## ZrSiO4 (space group I41/amd), Ce on Zr's site
DFT-HSE06 results
remark: less sure for a partly filled d or f shell; the host's gap may be too narrow; not checked against measurements
(0/-) defect level above the top of the valence band: 3.62 eV
(0/-) defect level below the bottom of the conduction band: 2.84 eV

## aluminium nitride, substitutional P on the N site, M_tot = 0 μ_B at q = +2, M_tot = 1 μ_B at q = +1, metastable state at q = +2
HISS results
remark: this method missed its lab check
(2+/+) defect level above the top of the valence band: 0.95 eV
(2+/+) defect level below the bottom of the conduction band: 5.67 eV